Computed values

Ag2Sb2MnSe6 (C2), C2-ordered, unlike-pair fraction 67% by PBEsol+DMFT => calculated energy band gap 0.0 eV
LaZnNb2O7Cl (P4/mmm) by PET-OMat-S (machine-learned potential) => second-order elastic constant C44 28.19 GPa, Poisson's ratio from the Hill-averaged bulk and shear moduli 0.342, longitudinal wave velocity of the polycrystalline aggregate 6.420 km/s, aggregate shear-wave velocity V_S 3.143 km/s, θ_D from the mean sound velocity 423.1 K
Hf3Ni (I4/mmm) by PET-OMat-S (machine-learned potential) => heat of formation 0.0 eV atom⁻¹
Hf2TiGe2 (P4/mbm) by PET-OMat-S (machine-learned potential) => heat of formation -0.7 eV atom⁻¹
ordered Sb2S1.5SeTe0.5 (P3m1) by HSEsol => calculated minimum direct band gap 0.655 eV
Cu6SbSn (P-6m2) by LDA => calculated energy band gap 0.0 eV
Ba5AuZn4 (P4/mmm), +1.5% uniaxial strain along [100], other dimensions held by r2SCAN => DOS within ~0.2 eV of E_F 0.878 states/eV per atom, ΔE vs. the undeformed cell 1.167 meV per atom, uniaxial stress (+ tensile, − compressive) 0.642 GPa
ordered Mg0.4Zn0.6S (I-4m2), at the lattice parameters of Mg2Cd3S5 by r2SCAN => hole eff. mass (directional harmonic avg.) 0.536 m₀